Computed values

OsGaAl (I4mm)
functional: DFT-PBEsol
enthalpy of formation: -0.37 eV per atom

Cd2HgCu2S5 (R3m)
functional: r²SCAN+D3(BJ)+SOC
enthalpy of formation: -0.43 eV per atom

HfW2NbSi4 (Pmm2)
functional: DFT (LDA)
remark: doubtful: it includes the strain energy of another functional's geometry
enthalpy of formation: -0.26 eV per atom

PtGeSe (Pca2_1)
functional: DFT (LDA)
remark: doubtful: it includes the strain energy of another functional's geometry
enthalpy of formation: -0.60 eV per atom

AlAsO4 (Fd-3m)
functional: AM05
enthalpy of formation: -1.48 eV per atom
experimental value: AlAsO4 (P3121): formation enthalpy -1431.1 kJ/mol (298.15 K)

Au2In3Sb (R3m)
functional: DFT-PBEsol
enthalpy of formation: -0.18 eV per atom

Mg2ZrGeN4 (Pmn2_1)
functional: DFT (LDA)
enthalpy of formation: -1.18 eV per atom

TiTaMo4 (Cmmm)
functional: PET-MAD-S 1.6 (machine-learned potential)
enthalpy of formation: -0.18 eV per atom

ZnTlAlSe2STe (P1)
functional: rVV10
remark: doubtful: it includes the strain energy of another functional's geometry
enthalpy of formation: -0.52 eV per atom

MgHgSn2As3P (P1)
functional: DFT (r2SCAN)
enthalpy of formation: -0.23 eV per atom

AgPdO2 (Pmmm)
functional: DFT-PBEsol
remark: doubtful
enthalpy of formation: -0.33 eV per atom

Mg2Zn2S3Se (R3m)
functional: DFT-PBEsol
enthalpy of formation: -1.07 eV per atom

Sr2AuP (Fm-3m)
functional: SOGGA
enthalpy of formation: -0.82 eV per atom

CsRbHgO2 (I4mm)
functional: AM05
enthalpy of formation: -1.12 eV per atom

CsRb3N6I2 (P4)
functional: rMS-RPBEl
enthalpy of formation: -0.51 eV per atom

Sr2ScSbO6 (C2/m)
functional: DFT-PBEsol
enthalpy of formation: -2.78 eV per atom

YInGa2N4 (I-4)
functional: DFT (r2SCAN)
enthalpy of formation: -0.70 eV per atom

RbCdP (P63/mmc)
functional: GAM
enthalpy of formation: -0.14 eV per atom

Cs3AuSeS (R3c)
functional: DFT (r2SCAN)
enthalpy of formation: -1.15 eV per atom

CsZnSb (F-43m)
functional: DFT (r2SCAN)
enthalpy of formation: 0.04 eV per atom

BaF2 (P63/mmc)
functional: RPA@r²SCAN
enthalpy of formation: -4.03 eV per atom
experimental value: BaF2 (Fm-3m): formation enthalpy -1207.1 kJ/mol (298 K)

Ba2Pt2RhAuB4 (C222)
functional: DFT (LDA)
enthalpy of formation: -0.24 eV per atom

Fr2KTl3Cl6 (Amm2)
functional: PET-MAD-S 1.6 (machine-learned potential)
enthalpy of formation: -1.68 eV per atom

NiGaSn (F-43m)
functional: WC
enthalpy of formation: -0.22 eV per atom